First-principles data

Calculations on the reaction CH3CH(CH3)OH* → CH3CH(CH2)OH* + H* on Ir(111) precovered with 2.5 Me-amd per nm² (1.61 nm² cell, Me-amd: N,N'-dimethylacetamidinate) with optB88-vdW//rev-vdW-DF2 (remark: the same calculation in rev-vdW-DF2 missed its lab check on clean surfaces' barriers; any barrier to entering the layer is left out) yield an Ea,app (from the gas-phase reactant) of 0.22 eV.
With RPBE//rev-vdW-DF2, we obtain for the reaction Ru(MeCp)2* → Ru(MeCp)* + (MeCp)* on Ru(0001) precovered with 7.5 NH per nm² (1.59 nm² cell) (remark: the layer has a lower arrangement that the search missed; DFT didn't follow the whole path) an Ea,app (from the gas-phase reactant) of 3.38 eV.
Calculations on the reaction HCOOH* → HCOO* + H* on Mo(110) precovered with 3.6 PF3 per nm² (1.12 nm² cell) with r²SCAN+rVV10//rev-vdW-DF2 (remark: the same calculation in rev-vdW-DF2 missed its lab check on clean surfaces' barriers; any barrier to entering the layer is left out) yield an Ea,app (from the gas-phase reactant) of -1.30 eV.
Calculations on the reaction HCHO* → CH2* + O* on Rh(111) precovered with 1.9 (EtCp) per nm² (1.57 nm² cell) with optB88-vdW//rev-vdW-DF2 (remark: the same calculation in rev-vdW-DF2 missed its lab check on clean surfaces' barriers; any barrier to entering the layer is left out) yield an Ea,app (from the gas-phase reactant) of -0.03 eV.